r²SCAN run on KC2N2I [C2/m] finished: compression modulus = 13 GPa
MACE-MPA-0 (machine-learned potential) run on As2In2ORb2 [C2/m] finished: compression modulus = 25 GPa